crystal  space group  case  functional  remark  result
amorphous mixed oxide of indium, gallium and zinc in the atomic proportions 3:2:1  -  O atom (neighbours Ga at 1.88 Å (which has 4 O), Ga at 1.95 Å (3 O), Zn at 2.01 Å (5 O), In at 2.32 Å (5 O); 2.52 Å from the defect) at an O vacancy (charge 0; the missing O was bonded to 2 In, 1 Ga and 1 Zn; nearest metals Zn at 1.5 Å, Ga at 1.7 Å, In at 2.2 Å, In at 2.7 Å and In at 3.2 Å), broadened by 1 eV, energy scale aligned to the experimental peak of ZnO  r2SCAN with a full core hole  not checked against measurements; a learned potential made the glass  peak cross-section of the O K-edge absorption (1st of 2 peaks) 1.16 Mb; peak cross-section of the O K-edge absorption (2nd of 2 peaks) 0.69 Mb
bare hexagonal La2O3(0001)  -  ordered monolayer of the phosphonic acid C6H7O3P (R-PO(OH)2 → RPO3H* + H*, R = phenyl, H* on a surface anion), 4.99 molecules per nm², 2 per cell  optB88-vdW on rev-vdW-DF2 geometries  this kind of calculation missed its lab check; such changes were mostly too negative; protons moved, so the layer isn't quite the equation's product; includes a rearrangement of the surface  change in work function on coating (the step in the vacuum level, with no band bending) -0.39 eV
hydroxylated β-Ga₂O₃(010) surface with 5.8 terminal and 5.8 bridging OH groups per nm²  -  F atom (in F6Mo; bonded to Mo, and to Ga of the surface; accepting an H bond from O; one of 2 alike) of reacted MoF6 (split into F5MoO (with O from the slab, on Ga) and F (on Ga)), surface coverage 0.73 nm⁻²  HSE06 ΔSCF on r2SCAN+rVV10 geometries  its lab check passed, but had no case like this; other products may be lower  core-level F 1s binding energy (from the vacuum level of the adsorbate-free surface, calibrated to one measured line) 689.69 eV
(10-10) surface of fluorinated wurtzite-type ZnO, 11.9 F atoms/nm²  -  ligand transfer F* + HfCl4 → Cl* + HfFCl3, which hands Cl to a top Zn atom (originally bonded to 4 F and 1 O), 1.34 nm² supercell  rev-vdW-DF2//r2SCAN+rVV10  not checked against measurements; the surface is metastable, as it has a lower form  energy of the most strongly bound state found (relative to the separated reactants) -2.23 eV; reaction energy (from the most strongly bound state found to the separated products) 1.50 eV
Si₀.₅Ge₀.₅(100)-(2×1) at 1 ML H coverage (one H on each dimer atom)  -  band of the Si-H stretch of SiH bonded to three Ge (mixed with the Si-H stretch of SiH bonded to two Ge and Si; one mode per cell) at the reacting site before the step Si-H* + Hf(NMe2)4 → Si-Hf(NMe2)3* + HNMe2, 1.2 nm² surface cell  rev-vdW-DF2  not checked against measurements; one random arrangement of the alloy  infrared intensity (per cell, field normal to the surface) 6.8 km/mol
IrSi  Pnma  F migration by the interstitial mechanism, at rest F takes a site of Si and pushes that atom out  RPBE on rescaled r2SCAN geometries  not checked against measurements; one hop wasn't confirmed by a DFT saddle, so a barrier may be higher  migration barrier for diffusion in three dimensions (without zero-point energy) 1.18 eV; migration barrier for diffusion in three dimensions (with zero-point energy from r2SCAN) 1.15 eV
cubic diamond (carbon)  -  magnesium on a lattice site paired with germanium on a lattice site (MgC–GeC), charge +1, spin 1/2, about Cs symmetry, nucleus: Ge with 4 C at 1.85 to 2.35 Å and 1 Mg at 2.25 Å, part of the defect, 2.45 Å from the atom with the most spin  HSE06  the isotropic part lacks core polarization  isotropic ⁷³Ge hyperfine coupling a 23.4 MHz; axial ⁷³Ge hyperfine coupling b (A∥ = a + 2b) 1.20 MHz
ditungsten nitride  I4₁/amd, tetragonal  isolated [100] nanowire with a diameter of 0.57 nm, made, longitudinal transport at 300 K, one 9-atom W₆N₃ unit per period  PBEsol on rescaled r2SCAN geometries  not checked against measurements; partly reconstructed from the ideal cut  ballistic conductance (Fermi level shifted by -0.2 eV) 1.73 G₀; ballistic conductance (Fermi level shifted by -0.1 eV) 0.975 G₀; ballistic conductance (Fermi level shifted by +0.1 eV) 1.32 G₀; ballistic conductance (Fermi level shifted by +0.2 eV) 1.01 G₀